Simulation summary

VWSe₄ [Cmmm]
functional: DFT-PBEsol
ρ: 7.504 g/cm^3
mean nearest-neighbor separation: 2.446 Å
unit cell dimension a: 8.511 Å
unit cell dimension b: 8.648 Å
unit-cell parameter c: 3.311 Å
⟨d⟩ from the V site to its 6 NNs: 2.435 Å

Hf₂ZrSiO₈ [Pmm2]
functional: DFT-PBEsol
ρ: 7.947 g/cm^3
mean nearest-neighbor separation: 1.978 Å
unit cell dimension a: 3.454 Å
unit cell dimension b: 3.474 Å
unit-cell parameter c: 10.52 Å
⟨d⟩ from the Si site to its 4 NNs: 1.904 Å

spinel MgRh2O4 [Fd-3m]
functional: DFT-PBE
ρ: 6.096 g/cm^3
mean nearest-neighbor separation: 2.036 Å
unit cell dimension a: 8.622 Å
⟨d⟩ from the Mg site to its 4 NNs: 2.022 Å
lab value: a = 8.53 Å (spinel)

Na₂PtO₆ [R3̄]
functional: DFT-PBE
ρ: 5.262 g/cm^3
mean nearest-neighbor separation: 1.726 Å
unit cell dimension a: 6.115 Å
⟨d⟩ from the Pt site to its 6 NNs: 2.035 Å

Pb₃Si₂C₃ [P3m1]
functional: DFT-PBE
ρ: 7.732 g/cm^3
mean nearest-neighbor separation: 2.139 Å
unit cell dimension a: 3.417 Å
unit-cell parameter c: 15.16 Å
average distance from the Pb site to its first coordination shell: 2.714 Å

Cd₂MgMoO₆ [I4/m]
functional: DFT-PBE
ρ: 6.157 g/cm^3
mean nearest-neighbor separation: 2.019 Å
unit cell dimension a: 5.567 Å
unit-cell parameter c: 7.676 Å
⟨d⟩ from the Cd site to its 12 NNs: 2.782 Å

VWN [Cm]
functional: DFT-r2SCAN
ρ: 12.07 g/cm^3
mean nearest-neighbor separation: 2.010 Å
unit cell dimension a: 5.011 Å
unit cell dimension b: 8.706 Å
unit-cell parameter c: 4.707 Å
β (conventional cell): 90.19 degrees

InAl2Sb3 [P3m1]
functional: DFT (LDA)
ρ: 4.868 g/cm^3
mean nearest-neighbor separation: 2.673 Å
unit cell dimension a: 4.412 Å
unit-cell parameter c: 10.80 Å
⟨d⟩ from the Sb site to its 4 NNs: 2.703 Å